DFT results

| crystal | space group | case | theory | remark | result |
|---|---|---|---|---|---|
| Ba3Ge6O9N4 | P3 | electrons | r2SCAN with spin–orbit coupling | - | Seebeck coefficient (1e+18 cm⁻³ doping, 600 K) -466 μV K⁻¹; Seebeck coefficient (1e+19 cm⁻³ doping, 600 K) -272 μV K⁻¹; Seebeck coefficient (1e+20 cm⁻³ doping, 600 K) -107 μV K⁻¹ |
| Ca₃HfZr₂N₆ | C2/m | mobile holes (h⁺) | HSE06 with spin–orbit coupling | - | Seebeck coefficient (1e+18 cm⁻³ doping, 600 K) 554 μV K⁻¹; Seebeck coefficient (1e+19 cm⁻³ doping, 600 K) 358 μV K⁻¹; Seebeck coefficient (1e+20 cm⁻³ doping, 600 K) 181 μV K⁻¹; Seebeck coefficient (1e+21 cm⁻³ doping, 600 K) 72 μV K⁻¹ |
| K2LiVO4 | C2/m | holes | HSE06 with spin–orbit coupling | The holes are so heavy that they may hop rather than move in bands, which the calculation assumes | Seebeck coefficient (1e+18 cm⁻³ doping, 600 K) 857 μV K⁻¹; Seebeck coefficient (1e+19 cm⁻³ doping, 600 K) 658 μV K⁻¹; Seebeck coefficient (1e+20 cm⁻³ doping, 600 K) 461 μV K⁻¹; Seebeck coefficient (1e+21 cm⁻³ doping, 600 K) 268 μV K⁻¹ |
| Na₂PdC₂ | P-3m1 | conduction-band electrons | r2SCAN with spin–orbit coupling | The undoped crystal's own electrons and holes change the coefficient by 10 μV/K or more up to 10¹⁸ per cm³ at 900 K, and the second set's often at heavier doping and lower temperature too. Those values hang on the gap, and on giving electrons and holes the same relaxation time. r2SCAN usually makes a gap too narrow. HSE06 gives these bands a gap of 1.49 eV | Seebeck coefficient (1e+18 cm⁻³ doping, 600 K) -522 μV K⁻¹; Seebeck coefficient (1e+19 cm⁻³ doping, 600 K) -326 μV K⁻¹; Seebeck coefficient (1e+20 cm⁻³ doping, 600 K) -147 μV K⁻¹; Seebeck coefficient (1e+21 cm⁻³ doping, 600 K) -43 μV K⁻¹ |